- CaAgZnSi₂ (#119), +1.5% biaxial strain in the (001) plane: r²SCAN density of states within about 0.2 eV of the Fermi level 0.198 states/eV per atom, energy relative to the unstrained cell 3.757 meV/atom, mean in-plane stress, positive in tension 2.176 GPa
- Hg₃ZnSeTe₃ (#25): GAM formation energy -0.12 eV/atom
- Mn2CSb (P63/mmc): PBEsol formation energy 0.07 eV/atom
- Zr₄Cr (#166): PBEsol bulk modulus 110 GPa
- Rb₂PdOSe (#44): LDA volume 22.3 Å³/atom
- Pt₅Au (#65): r²SCAN lowest optical phonon at the zone centre (negative if imaginary) 89.87 cm⁻¹
- Pt4ZnGa3Ge4 (P-43m): LDA density of states within about 0.4 eV of the Fermi level 0.318 states/eV per atom
- MoCu2 (P6/mmm): MACE-MPA-0 (machine-learned potential) bulk modulus 211 GPa
- BaAg₂TiF₈ (#10), +1.5% biaxial strain in the (100) plane: r²SCAN lowest optical phonon at the zone centre (negative if imaginary) 30.54 cm⁻¹, mean electronic relative permittivity 2.717, long-wavelength refractive index (mean over directions) 1.648
- Ta₂Nb₇ (#12), +2% biaxial strain in the (100) plane: r²SCAN longest distance from Nb to its first shell of neighbours 3.354 Å, strain normal to the (100) plane -3.193 %
- Ir2CuNiAl4 (C222): TPSS density of states within about 0.2 eV of the Fermi level 0.345 states/eV per atom
- Sc₃GaAl₂N₆ (#164): vdW-DF2 hole mass (harmonic mean over directions) 0.701 m_e
- Ta₃MoZn₂C₂ (#156): r²SCAN density of states within about 0.2 eV of the Fermi level 0.292 states/eV per atom
- TaAgCo₄ (#216), on the lattice of TaRhCo4: PBEsol magnetic moment 0.47 μB/atom
- SrPd2Al (Pmmn): HSE06 (remark: doubtful: it includes the strain energy of another functional's geometry) formation energy -0.89 eV/atom
- GaAl₃P₃Sb (#160): optPBE-vdW volume 23.1 Å³/atom